Compound	Space group	Method	Result
Ba2ZrS4	I4/mmm	r2SCAN+rVV10	volume 28 A^3/atom
Na-Cd-Sn compound NaCd3Sn	I4/mmm	r2SCAN meta-GGA	theoretical density 6.43 g cm⁻³; formation energy with respect to competing phases 40 meV atom⁻¹; crystal binding energy relative to isolated atoms 1.60 eV/atom; density of states at the Fermi energy 0.32 per eV per atom
Ba2KSbO	P4/mmm	PBEsol, quasi-harmonic to first order	PBEsol coefficient of linear thermal expansion (CLTE) at room temperature, averaged over the three axes 20.6 ppm/K; thermodynamic Gruneisen parameter γth from PBEsol at room temperature 1.82
PbCl2-type SnCl2	-	r2SCAN+rVV10	frequency of the highest optical mode at q = 0 neglecting LO–TO splitting 246 cm-1; position of the strongest Raman peak between 120 and 400 cm⁻¹ 202 cm-1; Raman scattering efficiency of the strongest peak in the 120–400 cm⁻¹ range 643.6 10⁻⁹ per cm and steradian; differential Raman cross-section per unit volume summed over all non-LO lines between 120 and 400 cm⁻¹ 1812.0 10⁻⁹ per cm and steradian; integrated intensity of the strongest Raman peak between 120 and 400 cm⁻¹ relative to the whole spectrum 19 %